Simulation summary

tetragonal CaCu<sub>4</sub>Zn<sub>2</sub> (space group I4/mmm) by MACE-MPA-0 (machine-learned potential) → stiffness matrix element C44 26.88 GPa, ν (Hill average) 0.312, longitudinal wave speed c<sub>L</sub> in a polycrystal 4.312 km s⁻¹, v<sub>t</sub> (polycrystal) 2.252 km s⁻¹, Debye temperature (elastic) 302.4 K
trigonal InGa<sub>3</sub>PBi<sub>3</sub> (space group P3m1) by DFT (r2SCAN) (remark: without LO-TO splitting) → ω<sub>max</sub>(Γ) 304 cm-1
Al3NP2 (space group Imm2), at 15 GPa by DFT (r2SCAN) (remark: without LO-TO splitting) → ω<sub>max</sub>(Γ) 758 cm-1
AgZnSn (space group P63mc) by DFT-PBEsol → density of electronic states g(E) within roughly 0.2 eV on either side of the Fermi level 0.484 states/eV per atom, Drude plasma energy ħω_p averaged over directions 5.888 eV, Drude ħω_p (ab-plane component) 6.271 eV, Drude ħω_p (c-axis component) 5.037 eV, direction-averaged ρλ 11.69 10⁻¹⁶ Ω m², resistivity–mean free path product in the basal plane 11.29 10⁻¹⁶ Ω m²
LiAg3TiSeS3 (space group R3m) by SevenNet-0+D3(BJ) (machine-learned potential) (remark: doubtful: the cell and its end members may not have kept one structure) → mixing enthalpy with respect to P-43m LiAg<sub>3</sub>TiSe<sub>4</sub> and P-43m LiAg<sub>3</sub>TiS<sub>4</sub> -9.57 meV/atom
Rb2Ag2HfS4 (space group C222) by DFT-PBEsol → hole eff. mass (directional harmonic avg.) 0.838 mₑ, Voigt–Reuss–Hill shear modulus 13.05 GPa, isotropic Young's modulus in the Voigt–Reuss–Hill (VRH) scheme 33.69 GPa, ν (Hill average) 0.290, longitudinal wave speed c<sub>L</sub> in a polycrystal 3.020 km s⁻¹
trigonal Ga<sub>3</sub>BN<sub>3</sub>As (space group P3m1) by hybrid DFT (HSE06) (remark: doubtful: the cell is unstable against strain in DFT) → stiffness matrix element C11 219.2 GPa, stiffness matrix element C12 129.9 GPa, stiffness matrix element C13 4.49 GPa, stiffness matrix element C33 36.81 GPa, stiffness matrix element C44 -8.33 GPa
rhombohedral ordered In<sub>0.5</sub>Ga<sub>0.5</sub>P<sub>0.75</sub>Sb<sub>0.25</sub> (space group R3m) by DFT-PBEsol → formation enthalpy -0.2 eV per atom